{"compound": "monoclinic Ga₂In₂SSe₃", "space_group": "Pm, no. 6", "system": "sheet, 2L", "method": "HSEsol", "remark": "doubtful", "IP [eV]": 6.31}
{"compound": "rhombohedral Rh-Al compound Rh₃Al₄", "space_group": "R3̄m, no. 166", "method": "MACE-MPA-0 (machine-learned potential)", "ΔHf [eV/atom]": -0.93}
{"compound": "rhombohedral Co-Ag-Cu compound Co₂AgCu(112̄0) slab", "space_group": "R3m, no. 160", "system": "3.9 Å thick film", "method": "r2SCAN", "electron work function [eV]": 4.25}
{"compound": "orthorhombic Mo-Rh compound MoRh₂(1 0 0) slab", "space_group": "Pnma, no. 62", "system": "4.7 Å thick film", "measured": "bulk MoRh2 (ε, hexagonal, P63/mmc): band gap = 0 eV (a metal, no gap)", "method": "HSE06", "calculated electronic band gap [eV]": 0.00}
{"compound": "Bi3GaO6", "space_group": "P21/c", "method": "SevenNet-l3i5 (machine-learned potential)", "atomic volume [Å³ per atom]": 14.3}
{"compound": "Mg2Y2Cu", "space_group": "C2/c", "system": "neutral Cu-on-Y antisite, 30-atom cell", "method": "HSE06", "electronic density of states near the Fermi level (within about 0.4 eV) [states/eV per atom]": 0.628}
{"compound": "triclinic C₂Ge₅Si₅", "space_group": "P1, no. 1", "method": "r2SCAN+SOC", "electronic density of states near the Fermi level (within about 0.4 eV) [states/eV per atom]": 0.110}
{"compound": "tetragonal Nb-Mo compound NbMo₃", "space_group": "P4/mmm, no. 123", "method": "r2SCAN", "a [Å]": 4.502, "unit cell dimension c [Å]": 3.185}
{"compound": "triclinic palladium silver fluoride PdAg₂F₅", "space_group": "P1̄, no. 2", "system": "V_Pd⁰ center, 32 atoms/cell", "method": "LC-ωPBE", "calculated E_gap (HOMO-LUMO) [eV]": 4.927, "net spin magnetisation per cell [μ_B]": 0.000, "maximum atom-resolved spin moment [μ_B]": 0.716}
{"compound": "NaCl-type NpP", "measured": "ordered moment = 1.8 μB (NaCl type, for Np, smaller of two moments in 3+3- structure)", "method": "PBEsol", "electronic density of states near the Fermi level (within about 0.4 eV) [states/eV per atom]": 2.954, "near-EF spin polarization [%]": 84.61, "maximum atom-resolved spin moment [μ_B]": 3.134}
{"compound": "Hf3Zn3N", "space_group": "Fd-3m", "system": "Co substituting for Zn (12-fold site), 1 in 12", "method": "HSE06", "electronic density of states near the Fermi level (within about 0.4 eV) [states/eV per atom]": 0.458}
{"compound": "HfTi4NbN6", "space_group": "P4/mmm", "method": "MS-PBEl", "electronic density of states near the Fermi level (within about 0.4 eV) [states/eV per atom]": 0.402}
{"compound": "tetragonal iron silicide FeSi₂", "space_group": "P4/mmm, no. 123", "method": "OFR2", "electronic density of states near the Fermi level (within about 0.4 eV) [states/eV per atom]": 0.409}
{"compound": "trigonal potassium rhodium selenide KRhSe₂(101̄0) slab", "space_group": "P3̄m1, no. 164", "system": "9.9 Å thick film", "method": "PBEsol", "IP [eV]": 4.00}
{"compound": "trigonal scandium indium gallium nitride Sc₄InGa₃N₈", "space_group": "P3m1, no. 156", "system": "V_N⁰ center (site 7 of 8), 48-atom cell, chemical potentials of the pure elements", "method": "PBEsol", "formation energy E_f [eV]": 3.10}
{"compound": "α-Cl₃NY₂", "method": "MACE-MPA-0 (machine-learned potential)", "arithmetic mean of the Voigt and Reuss shear moduli [GPa]": 24.96, "polycrystalline Young's modulus (Hill) [GPa]": 64.22, "Poisson's ratio νH in the Hill approximation": 0.287}
{"compound": "orthorhombic Y-Rh-Ni-Al compound Y₂RhNiAl", "space_group": "Imm2, no. 44", "method": "LDA", "remark": "doubtful: it includes the strain energy of another functional's geometry", "ΔHf [eV/atom]": -0.71}
{"compound": "tetragonal barium iron phosphide BaFeP(1 0 0) slab", "space_group": "P4/nmm, no. 129", "system": "17.1 Å thick film", "method": "r2SCAN", "surface energy σ [J m-2]": 1.02}
{"compound": "triclinic titanium niobium tantalum carbide TiNb₄TaC₆", "space_group": "P1, no. 1", "system": "V_C⁰ center (next to 5 Nb and 1 Ta), 36-atom cell, chemical potentials of the pure elements", "method": "HSE06", "remark": "doubtful: it includes the strain energy of another functional's geometry", "formation energy E_f [eV]": 0.06}
{"compound": "Sr2TeBr2", "space_group": "P-3m1", "system": "(11-20) surface, 4.7 Å film", "method": "r2SCAN", "electron affinity (EA) [eV]": 1.95}
{"compound": "Ni2Zn2Ge", "space_group": "P-3m1", "system": "(10-10) surface, 13.6 Å film", "method": "HSE06", "calculated electronic band gap [eV]": 0.00}
{"compound": "orthorhombic MgO₃Se(1 0 0) slab", "space_group": "Pnma, no. 62", "system": "5.9 Å thick film", "method": "r2SCAN", "mean nearest-neighbor separation [Å]": 1.785, "slab thickness between the outermost nuclei [Å]": 4.889, "minimum atomic pair distance r_min [Å]": 1.710}
{"compound": "orthorhombic La-Co-Ga compound LaCo₂Ga₅", "space_group": "Immm, no. 71", "method": "MS-B86bl", "electronic density of states near the Fermi level (within about 0.2 eV) [states/eV per atom]": 0.517}
{"compound": "trigonal S", "space_group": "P3₂21, no. 154", "system": "Cd_S center (site 1 of 2), Cd doping level: 11.1%", "measured": "undoped S (native sulfur, Fddd): band gap = 2.6 eV (approximate)", "method": "DSH", "calculated largest eigenvalue gap in the neighborhood of the Fermi level [eV]": 2.231, "calculated E_gap (HOMO-LUMO) [eV]": 2.231}
{"compound": "monoclinic indium gallium aluminum phosphide InGa₂Al₂P₅", "space_group": "Cm, no. 8", "method": "HSE06", "ΔHf [eV/atom]": -0.56}
{"compound": "hexagonal zirconium iron arsenide Zr₆FeAs₂", "space_group": "P6̄2m, no. 189", "method": "r2SCAN", "calculated electronic band gap [eV]": 0.00}
{"compound": "anti-ReO3 Cu₃N", "system": "W_Cu center, 1 out of 24", "method": "r2SCAN", "remark": "doubtful: the moment doesn't fit the electron count, so bands are partly filled on this k-mesh", "net spin magnetisation per cell [μ_B]": 1.15, "maximum atom-resolved spin moment [μ_B]": 0.487}
{"compound": "Li3PdGa2Al3", "space_group": "P-62m", "method": "r2SCAN+rVV10", "atomic volume [Å³ per atom]": 15.2}
{"compound": "BaSn2F5I", "space_group": "Pmma", "system": "S substituting for F (site 3 of 3), 1 in 20", "method": "WC", "remark": "doubtful: the moment doesn't fit the electron count, so bands are partly filled on this k-mesh", "calculated largest eigenvalue gap in the neighborhood of the Fermi level [eV]": 2.322, "calculated E_gap (HOMO-LUMO) [eV]": 0.000}
{"compound": "tetragonal Ge₂OSc₄(1 0 0) slab", "space_group": "I4/mmm, no. 139", "system": "6.2 Å thick film", "method": "r2SCAN", "electron work function [eV]": 3.43}
{"compound": "Mn4InCo7Si4", "space_group": "Fd-3m", "system": "far pair", "method": "HSE06", "electronic density of states near the Fermi level (within about 0.4 eV) [states/eV per atom]": 0.193, "near-EF spin polarization [%]": 28.23, "net spin magnetisation per cell [μ_B]": 46.41, "maximum atom-resolved spin moment [μ_B]": 3.732}
{"compound": "monoclinic AsCaCdNZn", "space_group": "P2₁/m, no. 11", "method": "PET-MAD-S 1.6 (machine-learned potential)", "remark": "doubtful: the cell and its end members may not have kept one structure", "mixing enthalpy with respect to P21/m Ca₂ZnNAs and P21/m Cd₂ZnNAs [meV atom⁻¹]": -57.43}